Crystal; Case; Method; Remark; Defect formation energy at the electrode Fermi level, referenced to N2 molecules [eV]
extra N atom at an interstitial site in a stack of monoclinic HfO2(010) between TiN(001) electrodes; interface 1, 2.1 Å from the electrode's surface plane, 9.4×10¹³ /cm²; DFT (PBEsol); "one site in one model; the defect moves or rebonds away from this site; includes a wider rearrangement of the stack; not checked against measurements"; -3.01